Computed values

crystal & symmetry & case & theory & remark & energy per atom relative to the bulk crystal at 0 K [eV atom⁻¹] & excess energy per unit nominal surface area at 0 K [J/m²] \\
\hline
NW₂ & I4₁/amd & freestanding 1.18-nm-thick (001)-oriented thin film, 18 atomic layers, W termination top and bottom, bulk-truncated d12(W–N) = 0.14 Å & RPBE on rescaled r2SCAN geometries & not checked against measurements & 0.236 & 1.81 \\